At the HSE level, a Ga vacancy near the Al<sub>2</sub>O<sub>3</sub>/In<sub>0.5</sub>Ga<sub>0.5</sub>As(110) interface (9.1 Å deep in In<sub>0.5</sub>Ga<sub>0.5</sub>As at the lower interface 2, In<sub>0.5</sub>Ga<sub>0.5</sub>As(110)/Al<sub>2</sub>O<sub>3</sub>, 4 As neighbours) (remark: one site in one model; one charge is only metastable; the defect moves or rebonds away from this site; this method missed its lab check; includes rebonding) shows a vertical transition level relative to the valence band maximum of In<sub>0.5</sub>Ga<sub>0.5</sub>As, q = +2 → +1 of 0.23 eV, a relaxation energy after the vertical transition from charge +2 to +1 of 0.71 eV and a ΔQ (+2/+1) of 32.1 amu^½ Å.